Computed values

1. Al8Te3Se3S2 (Pm): PBE+D3(BJ) average of the 4 shortest interatomic distances from the Al site 2.518 Å
2. Al2GaN3 (Pm): DFT-PBEsol average of the 4 shortest interatomic distances from the Al site 1.897 Å
3. Al6Se5S (Cm): PBE+D3(BJ) average of the 4 shortest interatomic distances from the Al site 2.465 Å
4. Al6As5Sb (Cm): DFT-PBEsol average of the 4 shortest interatomic distances from the Al site 2.496 Å
5. Al2SeS (Cm): PBE+D3(BJ) average of the 4 shortest interatomic distances from the Al site 2.430 Å
6. CuAlSSe (Cc): DFT-PBEsol average of the 4 shortest interatomic distances from the Al site 2.341 Å
7. AlGa5P6 (Cm): DFT-PBEsol average of the 4 shortest interatomic distances from the Al site 2.362 Å
8. InAlN2 (Cm): DFT-PBEsol average of the 4 shortest interatomic distances from the Al site 1.925 Å